Within LDA, InGa3Sb2As2 (Pmm2) is found to have a formation enthalpy of -0.19 eV per atom. MgCdSi2Sb3P (P1, no. 1) was studied in PBEsol (remark: doubtful), where its effective mass of electrons equals 0.16 m₀. NaRhSe2 (P-3m1, no. 164) was studied in EV93, where its effective mass of electrons equals 0.33 m₀. Within HSE06, RaAu2Cl6 (Immm, no. 71) is found to have an electronic density of states near the Fermi level (within about 0.2 eV) of 0.099 states/eV per atom.